Calculated properties

Formula & Space group & Case & Method & Remark & A(¹¹⁵In) principal value (smallest in magnitude) [MHz] & A(¹¹⁵In) principal value (second largest in magnitude) [MHz] & ¹¹⁵In HFC tensor principal value of greatest magnitude [MHz] \\
\hline
bixbyite In2O3 & Ia-3 & Mo on In's site, charge +1, spin 1, on the In site with 6 O at a mean 2.19 Å, about C2 symmetry, nucleus: In with 6 O at 2.17 to 2.27 Å, 3.38 Å from the atom with the most spin, mean of 2 alike & HSE06 hybrid DFT & the isotropic part lacks core polarization & 102 & 102 & 107 \\
indium monophosphide & - & defect pair of Si substituting for In and a P monovacancy, charge +1, spin 1/2, about Cs symmetry, nucleus: In with 4 P at 2.54 to 2.60 Å, 4.02 Å from the atom with the most spin & HSE06 hybrid DFT & the isotropic part lacks core polarization & 137 & 139 & 180 \\
gallium mononitride & - & defect pair of In substituting for Ga and Mn substituting for Ga, charge 0, spin 2, about Cs symmetry, nucleus: In with 4 N at 2.10 to 2.14 Å, part of the defect, 3.18 Å from the atom with the most spin & HSE06 hybrid DFT & the isotropic part lacks core polarization & 18.7 & 18.9 & 20.6 \\